| formula | symmetry | case | functional | remark | result |
|---|---|---|---|---|---|
| Sn2CSi | R3m | - | DFT (PBE) | - | density of states within about 0.2 eV of the Fermi energy 0.200 states/eV per atom; average v_F 3.879 10⁵ m/s |
| Nb2CoNiSi2 | R-3m | - | SevenNet-l3i5 (machine-learned potential) | without LO-TO splitting | top zone-centre optical mode 354 cm⁻¹ |
| Sr2TiNbO6 | P4/mmm | ε_biax = -0.8% in the (110) plane | MACE-MPA-0 (machine-learned potential) | - | volume 12.9 Å3/atom |
| GaAl2 | I4/mmm | - | DFT (PBEsol) | without LO-TO splitting | top zone-centre optical mode 276 cm⁻¹ |